First-principles data

Crystal; Symmetry; Method; Bulk modulus [GPa]
Ba2MnO4; I4/mmm, tetragonal; r2SCAN+U; 109
Na4Fe2Mo3O14; R3m, rhombohedral; r2SCAN+U; 67